Within PBEsol, NaLiFe2F6 in Amm2, No. 38 (spin polarisation off) is found to have a lattice constant a of 7.102 Å, a lattice constant b of 2.969 Å, a lattice constant c of 9.454 Å, a density of 4.259 g/cm³ and a mean distance to the nearest neighbour of 1.984 Å.
Within LDA, PbBi2ZrO6 in R3 (R3 order with 100% unlike pairs) is found to have a lattice constant a of 5.980 Å, a lattice constant c of 14.61 Å, a density of 8.947 g/cm³ and a mean distance to the nearest neighbour of 2.175 Å.
Within PBEsol, CdMnSe2 in C2/m, No. 12 (biaxially strained by -1% in the (010) plane) is found to have a lattice constant a of 14.22 Å, a lattice constant b of 3.910 Å, a lattice constant c of 6.696 Å, a density of 6.571 g/cm³, a mean distance to the nearest neighbour of 2.695 Å and a shortest distance from Se to its first shell of neighbours of 2.658 Å.
Ti3MoSi3Ge in Pm, No. 6 (biaxially strained by -2% in the (001) plane) was studied in PBEsol, where its lattice constant a equals 4.358 Å, its lattice constant b equals 3.422 Å, its lattice constant c equals 7.691 Å, its density equals 5.742 g/cm³, its mean distance to the nearest neighbour equals 2.558 Å and its shortest distance from Ti to its first shell of neighbours equals 2.524 Å.